Relaxed structures from a DFT study of Si on Sb's site at the Sb core of the 90° Shockley partial in GaSb (F-43m)

They can include metastable forms and reference structures, such as a clean host or a free molecule. Learned potentials proposed many of the starting structures, and made any amorphous part.

The defect in the dipole's cell (Ga288Sb287Si, charge -1), relaxed in r2SCAN:
576
Lattice="21.2393 -21.3152 0.0118 23.7565 21.3152 -0.032 0 0 17.3492" pbc="T T T"
Sb 22.119 -18.207 0.014
Ga 24.595 -17.308 0.012
Sb 24.49 -14.651 0.008
Sb 16.973 -14.638 0.012
Ga 19.483 -13.749 0.014
Ga 26.956 -13.715 0.001
Sb 11.881 -11.097 0.022
Sb 19.446 -11.086 0.009
Ga 21.955 -10.203 0.005
Sb 21.988 -7.543 0.005
Ga 31.912 -6.66 0.003
Ga 9.302 -6.62 0.018
Ga 16.984 -6.644 0
Ga 24.497 -6.65 -0.002
Sb 9.211 -3.955 0.019
Sb 24.622 -3.992 -0.002
Ga 4.145 -3.103 0.019
Ga 19.658 -3.107 -0.002
Sb 20.016 -0.46 0
Ga 1.225 0.448 0.037
Sb 22.863 3.099 -0.005
Sb 38.346 3.062 0.007
Sb 15.518 3.235 -0.002
Ga 25.392 4 -0.012
Ga 40.841 4.016 -0.008
Ga 17.998 4.055 -0.001
Sb 33.099 6.599 0.024
Sb 18.067 6.688 0.004
Sb 25.504 6.659 -0.003
Ga 28.028 7.539 0.001
Ga 35.625 7.522 -0.004
Ga 20.553 7.563 -0.004
Sb 20.574 10.21 0.002
Sb 28.064 10.205 -0.001
Ga 15.606 11.053 0.024
Ga 23.061 11.105 -0.007
Ga 30.58 11.096 0.013
Sb 23.021 13.762 -0.008
Sb 30.554 13.766 -0.003
Ga 18.048 14.576 -0.014
Ga 25.513 14.654 -0.01
Sb 25.406 17.312 -0.017
Ga 20.394 18.182 -0.016
Sb 3.768 -0.447 0.1
Ga 8.6 0.43 0.078
Ga 33.059 3.904 0.065
Sb 15.576 13.689 0.066
Ga 34.447 -3.254 0.197
Ga 14.951 0.676 0.34
Sb 34.982 -0.676 0.703
Ga 12.662 0.664 1.337
Sb 37.619 -0.655 1.922
Sb 13.228 -3.858 2.002
Sb 11.88 3.155 2.021
Sb 30.627 -11.094 2.141
Ga 13.173 -6.548 2.095
Sb 28.31 -4.007 2.147
Ga 15.859 -3.044 2.141
Sb 31.088 -0.478 2.054
Sb 23.752 -0.446 2.14
Ga 26.317 0.442 2.052
Ga 42.5 0.468 2.14
Sb 26.65 3.093 2.143
Ga 29.23 3.934 2.13
Ga 7.031 4.056 2.12
Ga 14.29 4.15 2.131
Ga 9.418 7.595 2.094
Ga 24.115 18.193 2.149
Sb 18.385 -18.193 2.181
Ga 20.875 -17.294 2.184
Sb 20.752 -14.641 2.178
Sb 28.191 -14.62 2.151
Ga 15.654 -13.796 2.181
Ga 23.246 -13.754 2.173
Sb 15.651 -11.107 2.172
Sb 23.203 -11.099 2.169
Ga 33.124 -10.271 2.153
Ga 10.621 -10.163 2.194
Ga 18.176 -10.207 2.18
Ga 25.693 -10.198 2.169
Sb 33.105 -7.644 2.151
Sb 10.634 -7.465 2.181
Sb 18.213 -7.533 2.186
Sb 25.72 -7.547 2.166
Ga 20.743 -6.656 2.175
Ga 28.213 -6.66 2.155
Sb 5.453 -3.969 2.197
Sb 20.87 -3.993 2.181
Ga 37.996 -3.27 2.17
Ga 23.4 -3.093 2.159
Ga 30.809 -3.135 2.17
Ga 7.961 -3.02 2.232
Sb 16.415 -0.429 2.242
Ga 18.909 0.446 2.2
Sb 4.595 3.101 2.17
Sb 19.152 3.102 2.171
Ga 36.923 3.853 2.169
Ga 21.651 3.997 2.165
Sb 29.303 6.618 2.154
Sb 36.883 6.566 2.157
Sb 21.766 6.653 2.166
Sb 14.352 6.76 2.167
Ga 31.841 7.499 2.204
Ga 16.847 7.564 2.173
Ga 24.266 7.556 2.164
Sb 16.852 10.196 2.188
Sb 24.305 10.216 2.166
Sb 31.868 10.197 2.18
Ga 19.329 11.088 2.171
Ga 26.81 11.11 2.165
Sb 19.286 13.734 2.17
Sb 26.786 13.774 2.162
Ga 21.76 14.635 2.162
Ga 29.293 14.681 2.169
Sb 21.647 17.288 2.152
Sb 23.765 20.852 2.159
Ga 35.582 -6.808 2.278
Ga 5.082 0.457 2.251
Sb 34.281 3.002 2.288
Sb 35.552 -4.179 2.38
Sb 7.674 -0.357 2.415
Ga 33.527 0.435 2.611
Sb 12.67 -0.378 3.87
Ga 12.079 -2.973 4.226
Ga 29.879 0.44 4.204
Ga 38.641 0.448 4.208
Ga 10.674 4.11 4.22
Sb 10.656 6.738 4.247
Sb 16.969 -14.653 4.344
Sb 24.482 -14.656 4.343
Ga 19.481 -13.762 4.344
Ga 26.96 -13.765 4.335
Sb 19.448 -11.1 4.342
Sb 26.908 -11.12 4.333
Ga 14.393 -10.158 4.33
Ga 21.957 -10.214 4.338
Ga 29.389 -10.247 4.316
Sb 21.991 -7.556 4.337
Sb 29.381 -7.616 4.324
Sb 14.411 -7.464 4.303
Ga 31.881 -6.84 4.328
Ga 24.494 -6.655 4.332
Sb 31.876 -4.225 4.319
Sb 24.614 -4 4.325
Ga 19.625 -3.085 4.345
Ga 27.122 -3.109 4.315
Sb 27.388 -0.455 4.289
Sb 41.219 -0.465 4.25
Ga 22.555 0.448 4.347
Ga 1.243 0.457 4.328
Sb 15.438 3.102 4.276
Sb 22.877 3.101 4.329
Sb 38.313 3.094 4.322
Sb 8.207 3.229 4.323
Ga 17.926 3.985 4.333
Ga 25.408 3.996 4.314
Ga 40.837 4.002 4.309
Sb 18.036 6.64 4.341
Sb 25.521 6.662 4.325
Ga 20.526 7.53 4.333
Ga 28.047 7.546 4.319
Ga 35.627 7.505 4.337
Ga 13.127 7.607 4.332
Sb 13.115 10.23 4.335
Sb 20.559 10.183 4.334
Sb 28.091 10.224 4.326
Ga 23.046 11.089 4.335
Ga 30.611 11.14 4.338
Sb 23.008 13.746 4.332
Sb 30.619 13.83 4.33
Ga 18.049 14.597 4.349
Ga 25.499 14.638 4.328
Sb 25.382 17.295 4.32
Ga 20.403 18.199 4.317
Sb 22.127 -18.204 4.351
Ga 24.603 -17.305 4.351
Sb 11.881 -11.108 4.356
Ga 16.958 -6.606 4.352
Ga 9.386 -6.499 4.359
Sb 39.211 -4.071 4.365
Sb 17.048 -3.934 4.361
Sb 9.412 -3.788 4.36
Ga 4.11 -3.118 4.352
Sb 3.753 -0.458 4.352
Sb 20 -0.439 4.418
Ga 15.156 0.43 4.39
Sb 30.438 3.057 4.351
Sb 33.092 6.588 4.407
Ga 15.617 11.037 4.366
Sb 15.598 13.663 4.409
Ga 34.285 -3.285 4.549
Ga 33.058 3.89 4.466
Ga 8.79 0.661 4.69
Sb 33.792 -0.692 5.071
Ga 11.073 0.652 5.692
Sb 31.139 -0.668 6.248
Sb 37.653 -0.506 6.443
Ga 42.487 0.454 6.423
Sb 11.82 3.142 6.368
Ga 9.429 7.577 6.438
Sb 18.357 -18.206 6.516
Ga 20.855 -17.31 6.518
Sb 20.739 -14.652 6.518
Sb 28.189 -14.612 6.519
Ga 23.236 -13.768 6.514
Ga 15.702 -13.744 6.512
Sb 15.674 -11.073 6.495
Sb 23.19 -11.111 6.511
Sb 30.631 -11.101 6.483
Ga 10.622 -10.17 6.524
Ga 18.196 -10.196 6.508
Ga 25.68 -10.218 6.5
Ga 33.116 -10.245 6.518
Sb 25.698 -7.57 6.503
Sb 33.105 -7.62 6.527
Sb 10.633 -7.472 6.524
Sb 18.231 -7.534 6.502
Ga 20.756 -6.657 6.504
Ga 28.192 -6.708 6.497
Ga 13.169 -6.553 6.493
Sb 28.252 -4.066 6.498
Sb 5.426 -4.005 6.51
Sb 20.882 -3.999 6.499
Sb 13.217 -3.86 6.482
Ga 30.743 -3.27 6.473
Ga 37.956 -3.17 6.514
Ga 23.411 -3.102 6.498
Ga 7.92 -3.049 6.507
Sb 23.759 -0.454 6.51
Ga 26.269 0.47 6.485
Sb 4.596 3.113 6.51
Sb 19.13 3.091 6.505
Sb 26.623 3.115 6.501
Ga 14.305 4.008 6.46
Ga 21.644 3.983 6.495
Ga 29.176 3.995 6.496
Ga 37.036 3.985 6.531
Ga 7.042 4.068 6.519
Sb 21.761 6.645 6.501
Sb 14.329 6.659 6.481
Sb 29.284 6.66 6.506
Sb 36.949 6.655 6.505
Ga 16.816 7.528 6.51
Ga 24.266 7.539 6.495
Ga 31.821 7.536 6.545
Sb 16.839 10.171 6.535
Sb 24.302 10.2 6.499
Sb 31.86 10.22 6.517
Ga 19.323 11.058 6.504
Ga 26.809 11.086 6.498
Sb 19.294 13.704 6.503
Sb 26.775 13.751 6.494
Ga 21.759 14.641 6.498
Ga 29.278 14.651 6.492
Sb 21.65 17.299 6.492
Ga 24.122 18.204 6.49
Sb 23.796 20.867 6.466
Ga 35.592 -6.797 6.584
Ga 15.812 -3.004 6.554
Sb 7.334 -0.433 6.612
Ga 18.684 0.449 6.579
Ga 4.853 0.451 6.558
Sb 34.517 3.058 6.642
Sb 35.559 -4.167 6.659
Sb 16.077 -0.345 6.737
Ga 35.221 0.482 6.965
Sb 11.072 -0.41 8.202
Sb 14.444 -7.516 8.64
Ga 11.71 -3.004 8.552
Sb 27.552 -0.46 8.593
Sb 41.379 -0.468 8.629
Ga 30.139 0.437 8.555
Ga 38.895 0.435 8.558
Sb 30.475 3.081 8.64
Ga 10.688 4.089 8.556
Sb 10.648 6.716 8.605
Ga 13.132 7.562 8.647
Sb 22.118 -18.208 8.688
Ga 24.594 -17.31 8.686
Sb 24.489 -14.653 8.682
Sb 16.972 -14.638 8.687
Ga 19.482 -13.75 8.688
Ga 26.955 -13.718 8.676
Sb 11.88 -11.098 8.697
Sb 19.444 -11.087 8.684
Sb 26.921 -11.076 8.673
Ga 14.404 -10.194 8.669
Ga 21.954 -10.205 8.68
Ga 29.412 -10.204 8.652
Sb 29.426 -7.561 8.668
Sb 21.985 -7.546 8.68
Ga 24.493 -6.655 8.675
Ga 31.917 -6.693 8.689
Ga 9.302 -6.621 8.693
Ga 16.984 -6.645 8.674
Sb 39.198 -4.1 8.662
Sb 9.211 -3.956 8.693
Sb 17.106 -3.984 8.668
Sb 24.612 -3.995 8.674
Sb 31.963 -4.045 8.688
Ga 4.144 -3.103 8.693
Ga 19.659 -3.108 8.673
Ga 27.124 -3.102 8.669
Sb 20.018 -0.461 8.675
Ga 1.225 0.448 8.711
Ga 22.535 0.451 8.659
Sb 8.27 3.109 8.658
Sb 22.861 3.1 8.671
Sb 38.344 3.063 8.687
Sb 15.519 3.236 8.672
Ga 25.389 4.001 8.673
Ga 40.841 4.016 8.668
Ga 17.999 4.054 8.674
Sb 33.098 6.594 8.704
Sb 18.067 6.688 8.679
Sb 25.504 6.66 8.673
Ga 28.03 7.533 8.684
Ga 35.625 7.519 8.673
Ga 20.553 7.562 8.671
Sb 13.121 10.19 8.658
Sb 20.574 10.209 8.677
Sb 28.065 10.2 8.676
Ga 15.605 11.056 8.703
Ga 23.061 11.104 8.668
Ga 30.58 11.093 8.689
Sb 23.021 13.761 8.666
Sb 30.554 13.764 8.671
Ga 18.048 14.575 8.663
Ga 25.513 14.652 8.664
Sb 25.406 17.311 8.657
Ga 20.394 18.181 8.663
Sb 3.768 -0.448 8.775
Ga 8.6 0.43 8.752
Ga 33.076 3.895 8.76
Sb 15.574 13.693 8.752
Ga 34.463 -3.25 8.877
Ga 14.951 0.676 9.014
Sb 34.964 -0.67 9.406
Ga 12.662 0.664 10.011
Sb 37.618 -0.655 10.598
Sb 13.228 -3.859 10.676
Sb 11.88 3.155 10.695
Sb 28.191 -14.621 10.826
Ga 23.245 -13.755 10.848
Sb 15.65 -11.108 10.847
Sb 23.202 -11.1 10.845
Sb 30.626 -11.095 10.817
Ga 33.123 -10.272 10.834
Ga 25.691 -10.201 10.845
Sb 25.715 -7.551 10.843
Sb 33.105 -7.646 10.845
Ga 28.208 -6.666 10.834
Ga 13.173 -6.548 10.769
Sb 28.302 -4.014 10.84
Ga 23.397 -3.095 10.843
Ga 15.859 -3.044 10.816
Sb 31.073 -0.497 10.825
Sb 23.742 -0.447 10.827
Ga 26.3 0.449 10.781
Ga 42.505 0.469 10.819
Sb 4.595 3.1 10.844
Sb 19.152 3.101 10.845
Sb 26.646 3.097 10.829
Ga 21.651 3.996 10.844
Ga 7.031 4.055 10.795
Ga 14.29 4.15 10.806
Sb 29.302 6.619 10.845
Sb 36.882 6.564 10.835
Sb 21.766 6.653 10.841
Sb 14.352 6.76 10.842
Ga 9.418 7.594 10.769
Ga 16.847 7.563 10.848
Ga 24.266 7.555 10.842
Sb 24.305 10.216 10.841
Ga 19.329 11.087 10.846
Ga 26.81 11.11 10.841
Sb 19.287 13.734 10.846
Sb 26.786 13.774 10.837
Ga 21.761 14.634 10.837
Ga 29.293 14.681 10.843
Sb 21.648 17.287 10.828
Ga 24.116 18.192 10.824
Sb 23.769 20.851 10.836
Sb 18.386 -18.193 10.856
Ga 20.876 -17.295 10.858
Sb 20.752 -14.642 10.852
Ga 15.654 -13.797 10.857
Ga 10.621 -10.164 10.87
Ga 18.175 -10.208 10.856
Sb 10.634 -7.465 10.856
Sb 18.212 -7.534 10.861
Ga 20.741 -6.657 10.852
Sb 5.453 -3.969 10.871
Sb 20.868 -3.994 10.857
Ga 37.986 -3.272 10.85
Ga 30.8 -3.152 10.863
Ga 7.961 -3.021 10.906
Sb 16.416 -0.429 10.916
Ga 18.91 0.445 10.876
Ga 5.082 0.457 10.925
Ga 29.226 3.935 10.859
Ga 36.919 3.851 10.851
Ga 31.841 7.498 10.886
Sb 16.852 10.195 10.864
Sb 31.868 10.196 10.855
Ga 35.577 -6.79 10.961
Sb 34.281 2.987 10.987
Sb 35.535 -4.158 11.084
Sb 7.674 -0.357 11.089
Ga 33.518 0.417 11.36
Sb 12.67 -0.378 12.544
Ga 12.08 -2.973 12.9
Sb 41.218 -0.465 12.925
Ga 38.64 0.447 12.881
Sb 15.438 3.101 12.949
Ga 10.674 4.109 12.894
Sb 10.656 6.738 12.923
Sb 22.127 -18.204 13.026
Ga 24.603 -17.305 13.026
Sb 16.97 -14.652 13.019
Sb 24.482 -14.656 13.018
Ga 19.481 -13.761 13.019
Ga 26.959 -13.765 13.01
Sb 11.881 -11.108 13.031
Sb 19.448 -11.1 13.017
Sb 26.906 -11.121 13.009
Ga 14.392 -10.159 13.005
Ga 21.956 -10.214 13.014
Ga 29.387 -10.247 12.992
Sb 21.991 -7.556 13.013
Sb 29.377 -7.619 13.002
Sb 14.41 -7.464 12.978
Ga 31.869 -6.823 13.011
Ga 24.493 -6.654 13.01
Ga 16.957 -6.606 13.027
Ga 9.387 -6.498 13.033
Sb 31.844 -4.212 13.029
Sb 39.21 -4.07 13.04
Sb 24.614 -4.001 13.005
Sb 17.047 -3.934 13.036
Sb 9.412 -3.787 13.034
Ga 4.111 -3.117 13.027
Ga 19.624 -3.085 13.022
Ga 27.118 -3.102 13.014
Sb 3.754 -0.458 13.027
Sb 27.418 -0.457 12.982
Ga 22.551 0.448 13.035
Ga 1.245 0.457 13.004
Sb 30.446 3.003 13.049
Sb 22.877 3.1 13.007
Sb 38.316 3.094 12.999
Sb 8.207 3.229 12.998
Ga 17.926 3.983 13.008
Ga 25.407 3.995 13.004
Ga 40.838 4.002 12.984
Sb 18.036 6.638 13.014
Sb 25.52 6.662 13.003
Ga 20.526 7.529 13.008
Ga 35.625 7.505 13.013
Ga 13.128 7.606 13.008
Ga 28.046 7.551 13.004
Sb 13.116 10.229 13.014
Sb 20.56 10.182 13.008
Sb 28.09 10.227 13.003
Ga 15.616 11.039 13.041
Ga 23.046 11.089 13.009
Ga 30.611 11.142 13.013
Sb 23.009 13.746 13.006
Sb 30.619 13.832 13.004
Ga 18.048 14.598 13.024
Ga 25.499 14.639 13.002
Sb 25.383 17.295 12.995
Ga 20.402 18.199 12.992
Sb 19.997 -0.44 13.097
Ga 29.952 0.341 13.076
Ga 15.156 0.429 13.064
Sb 33.092 6.586 13.084
Sb 15.596 13.666 13.084
Ga 34.239 -3.239 13.246
Ga 33.045 3.888 13.155
Ga 8.79 0.661 13.364
Sb 33.603 -0.686 13.857
Ga 11.073 0.651 14.367
Si 31.127 -0.706 14.894
Sb 11.82 3.141 15.043
Ga 30.738 -3.069 15.129
Sb 37.632 -0.506 15.106
Ga 42.487 0.454 15.097
Ga 14.306 4.006 15.135
Ga 9.429 7.578 15.113
Sb 23.796 20.867 15.14
Sb 18.359 -18.205 15.19
Ga 20.856 -17.308 15.193
Sb 20.741 -14.651 15.192
Sb 28.189 -14.612 15.194
Ga 23.237 -13.765 15.189
Ga 15.703 -13.742 15.186
Sb 15.675 -11.071 15.17
Sb 23.193 -11.108 15.186
Sb 30.63 -11.1 15.158
Ga 10.622 -10.168 15.199
Ga 18.196 -10.195 15.183
Ga 25.683 -10.21 15.175
Ga 33.115 -10.24 15.194
Sb 25.707 -7.561 15.178
Sb 33.101 -7.615 15.201
Sb 10.633 -7.471 15.198
Sb 18.231 -7.533 15.177
Ga 20.756 -6.656 15.179
Ga 28.2 -6.684 15.171
Ga 13.169 -6.552 15.168
Sb 5.427 -4.004 15.185
Sb 20.882 -3.999 15.175
Sb 28.294 -4.046 15.175
Sb 13.217 -3.86 15.156
Ga 37.947 -3.167 15.185
Ga 23.411 -3.101 15.175
Ga 7.921 -3.048 15.182
Ga 15.812 -3.004 15.229
Sb 23.766 -0.455 15.19
Ga 4.854 0.452 15.233
Ga 26.284 0.453 15.173
Sb 4.596 3.114 15.185
Sb 19.129 3.091 15.18
Sb 26.635 3.104 15.176
Ga 21.642 3.983 15.171
Ga 29.193 3.987 15.173
Ga 37.035 3.989 15.204
Ga 7.042 4.069 15.194
Sb 21.76 6.645 15.176
Sb 14.33 6.656 15.156
Sb 29.286 6.655 15.182
Sb 36.951 6.657 15.179
Ga 16.817 7.526 15.183
Ga 24.265 7.541 15.171
Ga 31.818 7.541 15.218
Sb 16.84 10.169 15.206
Sb 24.301 10.202 15.174
Sb 31.86 10.223 15.191
Ga 19.324 11.058 15.178
Ga 26.807 11.091 15.172
Sb 19.295 13.703 15.176
Sb 26.774 13.754 15.168
Ga 21.759 14.641 15.173
Ga 29.279 14.652 15.167
Sb 21.652 17.299 15.165
Ga 24.123 18.205 15.164
Ga 35.586 -6.787 15.254
Sb 35.548 -4.158 15.326
Sb 7.335 -0.433 15.288
Ga 18.68 0.449 15.255
Sb 34.524 3.06 15.317
Sb 16.075 -0.345 15.412
Ga 35.192 0.47 15.61
Sb 11.072 -0.41 16.877
Ga 30.303 0.34 16.985
Ga 11.71 -3.003 17.227
Sb 27.632 -0.456 17.249
Ga 38.884 0.432 17.22
Ga 10.688 4.089 17.231
Sb 26.923 -11.073 17.346
Ga 14.404 -10.193 17.343
Ga 29.414 -10.198 17.326
Sb 29.43 -7.555 17.339
Sb 14.445 -7.515 17.314
Sb 39.198 -4.1 17.329
Sb 17.106 -3.983 17.343
Sb 31.941 -4.009 17.321
Ga 27.131 -3.08 17.322
Sb 41.372 -0.467 17.299
Ga 22.533 0.451 17.33
Sb 30.49 3.021 17.291
Sb 8.27 3.109 17.332
Sb 10.648 6.716 17.28
Ga 13.132 7.561 17.321
Sb 13.122 10.188 17.329
